Crystal & Symmetry & System & Functional & Remark & Result \\
\hline
hexagonal Os$_2$Gd & P6$_3$/mmc & (10$\bar{1}$0) facet, 9.1-Å-thick slab & DFT (r2SCAN) & doubtful & specific surface energy 2.11 J m⁻² \\
tetragonal InPt$_3$Sr$_2$Ge$_4$ & P$\bar{4}$m2 & neutral vacant Sr site, supercell of 30 atoms & HSE12 & - & DOS within ~0.4 eV of E$_F$ 0.335 states/eV per atom \\